Calculated properties

Cs2MnTe2 in Ibam, no. 72 by Meep, on r2SCAN with the gap of HSE06 => wire-grid polarisation extinction ratio for 248 nm light 22.2 dB, wire-grid polarizer transmittance at 248 nm 50 %
ordered Mg0.25Zn0.75Se in P-43m, no. 215 by DD-r2SCANH with spin-orbit coupling => E_g^dir − E_g (DD-r2SCANH) 0.00 eV
Fe3Ir in P4/mmm by OFR2 => largest local moment 2.83 μ_B, saturation magnetic polarisation J_s 2.11 T, Fermi-level spin polarization magnitude 8 %, magnetic energy difference ΔE = E_other − E_FM (lowest-energy other order) 78 meV per magnetic atom
Al2Se4Sr in Cccm, no. 66 by r2SCAN+rVV10 => elastic shear modulus 23 GPa, Young's modulus 57 GPa
CdInSbTe in R3m by Boltzmann equation in r2SCAN+rVV10 => relative coherence contribution to the lattice thermal conductivity at 300 K (BTE, r2SCAN) 1.05 %, ratio of maximum to minimum directional lattice thermal conductivity at 300 K from the Boltzmann transport equation with the r2SCAN functional 1.05, smallest principal value of the lattice thermal conductivity tensor at 300 K from the Boltzmann transport equation with r²SCAN 5.27 W m⁻¹ K⁻¹, mean relative spectral width of the phonon modes at 300 K from Boltzmann transport theory at the r²SCAN level 1.89 %, lattice thermal conductivity (κ_xx + κ_yy + κ_zz)/3 at 300 K (r2SCAN, BTE) 5.45 W m⁻¹ K⁻¹
HgNa2Pb(101) in Cmcm, no. 63 by r2SCAN+rVV10 => work function Φ 3.3 eV
HfIrSi in Pnma, no. 62 by r²SCAN => V/N 16 Å^3/atom
GeScTa in I4/mmm, no. 139 by r²SCAN => formation enthalpy -0.6 eV per atom
Al3Ga2Ti3 in Pmmm, no. 47 by anisotropic Eliashberg theory in r2SCAN => T_c (anisotropic Eliashberg, r2SCAN, any SOC correction included) 0.0 K
Sc5Mg4 in I4/mmm by GGA-PBEsol => compression modulus 48 GPa
Ba3Ta4O12 in Im-3m by GGA-PBEsol => compression modulus 202 GPa
SbAsSe3 in Pnma by HSE06+D3 => calculated minimum direct band gap 0.91 eV, ρ_calc 5.97 g/cm^3, energy relative to competing phases 9 meV atom⁻¹
Mg3CdS4 in Pmn21, temperature: 900, bands: hse06, carriers: holes, doping: 19 by perturbation theory (r2SCAN) => ε_inf specified in the AMSET settings 4.1
ordered Ge0.25Si0.75O2 in P3_221, no. 154 by r2SCAN, averaged at 300 K, over all directions => average hole effective mass 11.58 m_e
Ruddlesden-Popper Ba2ZrO4 in I4/mmm by r²SCAN => elastic shear modulus 59 GPa, Young's modulus 152 GPa
Ga2InSb3(010) in Cc, no. 9 by r2SCAN+rVV10 => surface energy per unit area 0.6 J/m²